Computed values

| crystal | symmetry | functional | remark | energy of mixing from WO3 and WS3 in the P4/nmm structure [meV/atom] |
|---|---|---|---|---|
| W$_{2}$S$_{3}$O$_{3}$ | C2/m, No. 12 | r²SCAN+rVV10 | doubtful: the cell and its end members may not have kept one structure | 18.27 |